Calculated properties

## PdAuSnBi [No. 156], neutral point defect Pd_Au, calculated in a cell of 36 atoms
DFT-r2SCAN results
average displacement of first-nearest-neighbor atoms away from the defect site: -0.053 Å
maximum host-atom displacement Δr_max: 0.084 Å

## Pd₁₃Tl₉ [No. 164], neutral point defect Pdᵢ, in the thallium-rich limit, using a cell of 44 atoms
DFT (LDA) results
remark: doubtful: it includes the strain energy of another functional's geometry
formation energy E_f: 0.74 eV

## ZrTa₂AlC₂ [No. 194], neutral point defect Va_Al, relative to the pure elements, supercell of 48 atoms
DFT-r2SCAN results
formation energy E_f: 3.43 eV

## TiAu₂ [No. 139], point defect Ni_Au, 1/18 substitution
BEEF-vdW results
density of states N(E) averaged over approximately EF ± 0.4 eV: 0.676 states/eV per atom
DOS spin polarization near EF: 23.38 %
cell spin magnetic moment: 2.893 Bohr magnetons
highest spin moment of any atom: 0.296 Bohr magnetons

## TeSe₃O₈ [No. 6]
HSE06+D3 results
median photon energy of the optical transitions: 8.818 eV

## SrSnS₂ [No. 26], point defect O_S (next to 4 Sn and 2 Sr), 1/16 substitution
DFT-HSE06 results
remark: doubtful: it includes the strain energy of another functional's geometry
ΔE_sub: -0.67 eV

## CuMoO₄-III, point defect Cl_O (next to 1 Cu and 2 Mo), dopant: Cl, 12.5%
PBEsol+U results
remark: not the ground state
cell spin magnetic moment: 1 Bohr magnetons
highest spin moment of any atom: 0.630 Bohr magnetons

## TiNbMo2N4 [P-6m2], (11-20) surface, 4.3 Å film
DFT-HSE06 results
theoretical energy gap: 0.00 eV

## ordered Sn₀.₂₅Ge₀.₆₈₇₅Si₀.₀₆₂₅ [No. 156], neutral point defect Va_Sn (site 2 of 4), calculated in a cell of 48 atoms
rSCAN results
density of states N(E) averaged over approximately EF ± 0.4 eV: 0.142 states/eV per atom

## Ga₃Al₂N₂P₃ [No. 119]
B3LYP results
theoretical largest Eg near the Fermi energy: 1.298 eV
theoretical E_LUMO − E_HOMO: 1.298 eV

## Y₆PAs₅ [No. 12], point defect Sr_Y (site 1 of 2), 1/18 substitution
r2SCAN+SOC results
remark: doubtful: it includes the strain energy of another functional's geometry
ΔE_sub: 1.68 eV

## La₆SbTe₃S₂ [No. 12], point defect P_S, 1/6 substitution
DFT-r2SCAN results
density of states N(E) averaged over approximately EF ± 0.4 eV: 0.510 states/eV per atom

## YAsO [No. 44], (100) slab, slab thickness = 9.8 Å
DFT-PBEsol results
theoretical energy gap: 0.00 eV

## ordered In₀.₂₅Al₀.₇₅As₀.₂₅Sb₀.₇₅ [No. 8], (010) slab, slab thickness = 6.5 Å
DFT-PBEsol results
CBM depth below vacuum: 4.91 eV

## YbPdZn [Pnma], (001) surface, 7.8 Å film
DFT-r2SCAN results
theoretical energy gap: 0.00 eV

## YCoSn [No. 62], point defect Al_Co, 1/8 substitution
DFT-PBEsol results
density of states N(E) averaged over approximately EF ± 0.4 eV: 0.819 states/eV per atom